With RPBE on rescaled r2SCAN geometries, we obtain for the Mn-S pair (Mn on Cu's site and S on Cu's site) in Cu (Fm-3m) (108-site supercell) (remark: not checked against measurements; only an order of magnitude, with no vibrational entropy) an equilibrium log₁₀[c_pair/(c_1 c_2)] in dilute solution at 100 °C (c_1 and c_2 for unpaired atoms, all concentrations per host atom) of 2.7 and an equilibrium log₁₀[c_pair/(c_1 c_2)] in dilute solution at 400 °C (c_1 and c_2 for unpaired atoms, all concentrations per host atom) of 2.1.
Calculations on the Al-Ti pair (Al on Ru's site and Ti on Ru's site) in Ru (P63/mmc) (96-site supercell) with PBEsol on rescaled r2SCAN geometries (remark: not checked against measurements; only an order of magnitude, with no vibrational entropy) yield an equilibrium log₁₀[c_pair/(c_1 c_2)] in dilute solution at 100 °C (c_1 and c_2 for unpaired atoms, all concentrations per host atom) of 1.7 and an equilibrium log₁₀[c_pair/(c_1 c_2)] in dilute solution at 400 °C (c_1 and c_2 for unpaired atoms, all concentrations per host atom) of 1.4.